Calculated properties

Compound; Space group; Case; Theory; Remark; Result; measured
NaCl-type magnesium selenide; -; Se-site C, 1/27 substitution; LC-ωPBE; doubtful; "calculated widest DOS gap near the Fermi level EF 6.351 eV; calculated E_LUMO − E_HOMO 6.351 eV"; undoped MgSe (zincblende, F-43m): band gap = 4.0 eV
PbSnSeTe; R-3m; Te-site Br (next to 6 Sn), 1/8 substitution; SCAN+rVV10; doubtful: it includes the strain energy of another functional's geometry; energy of substitution -0.31 eV; -
Ti4Nb3; P21/m; neutral Ti vacancy (site 2 of 4), 28-atom cell, Nb-rich; r2SCAN+D3(BJ)-ATM; -; formation enthalpy 1.77 eV; -
MgVO2; C2/m; neutral interstitial Li, supercell of 32 atoms; hybrid DFT (HSE06); -; "calculated widest DOS gap near the Fermi level EF 1.977 eV; calculated E_LUMO − E_HOMO 0.000 eV"; -
In2Ga4As3Sb3; P31m; As-site S, 1/9 substitution; SCAN+rVV10; doubtful: it includes the strain energy of another functional's geometry; energy of substitution -0.06 eV; -
tricopper silicide (Cu3Si); Pm-3m; (311) facet, slab thickness = 9.7 Å; DFT (r2SCAN); -; γ_surf 1.53 J/m^2; -
AgIn; P6/mmm; Ag-site Li, 1/18 substitution; r2SCAN+SOC; -; mean density of states in a window of roughly ±0.4 eV centred on EF 0.344 states/eV per atom; -
Cs2RbFeF6(110) slab; Fm-3m; slab thickness = 6.5 Å; hybrid DFT (HSE06); -; magnetic moment 0.50 μ_B/atom; -
Ni3Si4; R-3m; Si-site Sn (6-fold site), 1/16 substitution; DFT (LDA); -; mean density of states in a window of roughly ±0.4 eV centred on EF 0.314 states/eV per atom; -
ordered Mg0.5Cd0.25Zn0.25O(010) slab; Cm; slab thickness = 8.3 Å; DFT (PBEsol); -; γ_surf 1.11 J/m^2; -
Sr2Pd2Ga(010) slab; C2/c; slab thickness = 11.9 Å; MACE-MPA-0 (machine-learned potential); -; γ_surf 0.68 J/m^2; -
CrF5; Pbcm; O substituting for F (site 3 of 4), 1 in 20; r2SCAN+rVV10; -; "a-axis length 7.461 Å; lattice parameter b 7.472 Å; length of lattice vector c 5.500 Å; average distance from the dopant site to its nearest neighbor 1.551 Å; per-atom volume change ΔV/V0 -0.594 %"; -